Calculations on Sc2H2S (P-3m1) with r²SCAN yield an electron-phonon resistivity at 300 K of 14.7 micro-ohm cm.
Calculations on VReB2 (Amm2) with r²SCAN yield an electron-phonon resistivity at 300 K of 16.6 micro-ohm cm.